Formula & Symmetry & System & Functional & Remark & Result \\
\hline
SnAg$_2$P$_2$ & P-3m1 & - & SevenNet-0 (machine-learned potential) & - & formation energy from the elements 0.1 eV per atom \\
Cd2SeS & P3m1 & 2 + 2 superlattice & PET-OMAD-S (machine-learned potential) & - & mean atomic volume 26 Å³/atom \\
CaSrGe$_2$O$_6$ & Pmma & 2/2 superlattice & HISS & - & B$_0$ 220 GPa \\
Zn$_2$Au$_3$Nb & P4/mmm & - & MACE-MPA-0 (machine-learned potential) & - & mean atomic volume 17 Å³/atom \\
Mn$_2$WCrO$_8$ & C2/m & 2/2 superlattice & MACE-MPA-0 (machine-learned potential) & - & mean atomic volume 15 Å³/atom \\
SnZn$_2$GeAs$_4$ & I-4 & 1/1 superlattice & PET-OMAD-S (machine-learned potential) & doubtful: a label or description may not fit the structure that was computed & B$_0$ 61 GPa \\
Ta2VRu & P4/mmm & - & PBEsol & - & mean atomic volume 15 Å³/atom \\
GaInCu$_2$Ag$_2$Sc$_2$ & P-4m2 & 1/1 superlattice & v2-sregTM & - & near-Fermi-level density of states (DOS, window half-width ≈ 0.4 eV) 0.372 states/eV per atom \\
Li4CaPbP2H2 & Amm2 & 1 + 1 superlattice & PBEsol & - & near-Fermi-level density of states (DOS, window half-width ≈ 0.4 eV) 0.104 states/eV per atom \\
InCuSeS & Pmm2 & 1/1 superlattice & MS2 & - & formation energy from the elements -0.4 eV per atom \\
La2NiCuAs2 & P-6m2 & - & SevenNet-l3i5 (machine-learned potential) & - & C44 30.57 GPa; max. Γ phonon freq. (computed cell) 185.3 cm-1; Poisson's ratio (Hill) 0.344; aggregate compressional wave velocity V$_P$ 4.108 km s⁻¹; polycrystalline transverse sound velocity 2.001 km s⁻¹; Debye temperature from elastic constants 241.7 K \\
B4 magnesium sulfide & - & - & r2SCAN & - & calculated band gap 4.1 eV \\